First-principles data

Crystal & Symmetry & System & Theory & Remark & Result \\
\hline
ordered In$_{0.25}$Al$_{0.75}$P$_{0.5}$As$_{0.5}$ & P3m1 & neutral phosphorus-on-aluminum antisite (P$_\text{Al}$) (next to 4 P), 32-atom host supercell, chemical potentials taken from the elemental phases & LDA & doubtful: it includes the strain energy of another functional's geometry & formation energy 2.62 eV \\
Zr$_6$AlO(11$\bar{2}$0) & R$\bar{3}$ & film 8.4 angstroms in thickness & r2SCAN+SOC & - & work function 3.59 eV \\
ordered Sn$_{0.8}$Ge$_{0.2}$S$_{0.2}$Se$_{1.8}$ & Cm & isolated sheet, 2-layer & LDA & - & calculated band gap 0.35 eV \\
Ru$_3$CoNi$_2$Al$_6$ & Amm2 & gold at the ruthenium position (Au$_\text{Ru}$) (next to 8 Al, 2 Co, 1 Ni and 3 Ru), site fraction 1/6 & PBEsol & - & substitution energy 0.57 eV \\
SrAlNbO$_5$ & C2/c & neutral strontium interstitial (Sr$_\text{i}$), 32-site supercell & HSE06 & - & calculated widest gap near the Fermi level 3.562 eV; calculated gap between filled and empty levels 1.607 eV \\
Li$_2$HCl & R$\bar{3}$m & - & r2SCAN & - & volume 13.0 Å³ per atom \\
AgCuSb(100) & I4/mmm & film 8.3 angstroms in thickness & r2SCAN & - & density of states within about 0.2 eV of the Fermi level 0.358 states/eV per atom \\
ordered Hf$_{0.6}$Zr$_{0.4}$S$_{0.2}$Se$_{1.8}$ & P3m1 & neutral zirconium vacancy (V$_\text{Zr}$) (site 2 of 2), 45-site supercell & r2SCAN+D3(BJ)-ATM & doubtful: the moment doesn't fit the electron count, so bands are partly filled on this k-mesh & net spin moment of the cell 2.982 μB; largest spin moment on one atom 0.382 μB \\
Sc$_8$Hf$_2$Zr & P$\bar{1}$ & - & PET-OMat-S (machine-learned potential) & - & shear modulus (Hill average) 22.44 GPa; Young's modulus (Hill average) 59.79 GPa; Poisson's ratio (Hill average) 0.332; longitudinal speed of sound in a polycrystal 4.184 km/s; transverse speed of sound in a polycrystal 2.096 km/s; elastic Debye temperature 243.1 K \\
SrTiNiAs2 & I-4m2 & (100) surface, 5.9 Å film & r2SCAN & - & net magnetic moment 0.22 μB per atom \\
BaRhSbO$_6$ & P312 & - & r2SCAN+rVV10 & - & largest spin moment on one atom 1.095 μB \\
IrRh$_5$Pt$_2$Al$_8$ & Fmmm & - & HSE06 & - & volume 13.5 Å³ per atom \\
tristrontium diphosphide & P$\bar{3}$m1 & - & HSE06 & - & calculated band gap 1.18 eV \\
tricopper germanide & P6$_3$/mmc & - & HSEsol & - & density of states within about 0.4 eV of the Fermi level 0.212 states/eV per atom \\
aluminium & I4/mmm & - & r2SCAN+SOC & - & density of states within about 0.4 eV of the Fermi level 0.353 states/eV per atom \\
Zr$_3$SiN(100) & Cmcm & film 5.1 angstroms in thickness & HSEsol & - & calculated band gap 0.00 eV \\